Calculated properties

- cubic perovskite SrMnO3: SevenNet-l3i5 (machine-learned potential) (remark: not the ground state) shear modulus (Hill average) 69.38 GPa, Young's modulus (Hill average) 167.0 GPa, elastic constant C11 159.0 GPa, elastic constant C12 61.17 GPa, elastic constant C44 87.67 GPa, Poisson's ratio (Hill average) 0.203
- MoNi2Cu (space group P-6m2): PET-OMat-S (machine-learned potential) shear modulus (Hill average) 46.25 GPa, Young's modulus (Hill average) 127.8 GPa, elastic constant C11 228.7 GPa, elastic constant C12 185.4 GPa, elastic constant C13 122.9 GPa, elastic constant C33 310.0 GPa